Computed values

With r2SCAN+U, we obtain for TbCuO3 (Pnma) a ρ_calc of 8.29 g/cm³ and a ΔE vs. competing phases of 55 meV atom⁻¹.
Calculations on Mg₃NbN₃F (Pmmm, #47) with r2SCAN meta-GGA yield an energy width ΔE of the transparent range above the lowest plasmon resonance of 1.16 eV, a hyperbolic bandwidth of 0.70 eV, a C* value in CIELAB colour space of 16, a L* value of 41, an a* (+ red, − green) of -2 and a CIELAB yellow-blue coordinate b* of -16.
Calculations on Li3Pt4Ge (I4/mmm) (spin-orbit: if heavy) with the bands' velocities (r2SCAN, with PBEsol's spin-orbit correction) yield a bare plasma frequency from the r2SCAN functional, after any correction for spin-orbit effects of 5.37 eV.
Calculations on Sr2WO5 (Pna21) with r2SCAN+U yield a magnetic moment of 0.0 μ_B/atom.
Calculations on Ta₃W₄GeSi₁₃(110) surface (I4mm, #107) with r2SCAN+rVV10 yield a specific surface energy of 2.6 J m⁻².
Calculations on Mg3Al2Sb4 (C2/c) with HSE06 hybrid DFT yield a computed smallest direct band-gap energy E_g,dir of 1.14 eV and a ρ_calc of 4.07 g/cm³.
With r2SCAN meta-GGA, we obtain for Ba₂Ge₃O₈(112̄1) surface (P3̄, #147) a specific surface energy of 0.5 J m⁻².
With DFT (PBEsol), we obtain for SmPd₂Bi (Fm3̄m, #225) (compare: mixture) (remark: 4f levels left out) an E_g (PBEsol) of 0.00 eV.